{"compound": "the reaction CH2C(O)CHCO* → CH2C(CH)O* + CO* on Ru(0001)", "method": "rev-vdW-DF2", "remark": "this method missed its lab check", "activation energy (Ea) relative to the adsorbed reactant state [eV]": 0.93}